Formula, System, Method, Remark, Quadrupole coupling C_Q of ¹¹⁵In [MHz]
amorphous InGaZnO4, "In atom (bonded to 5 O; 2.12 Å from the defect) at an O vacancy holding one H (charge +1; as H on metal; the missing O was bonded to 3 In and 1 Ga; nearest metals In at 1.9 Å, In at 2.1 Å, Ga at 2.4 Å, In at 2.4 Å and Ga at 3.3 Å)", LAK on r2SCAN geometries, "such values missed their lab check, which had only other elements; a learned potential made the glass; includes a lasting rearrangement of the glass; the sign means little, as η is near 1", 173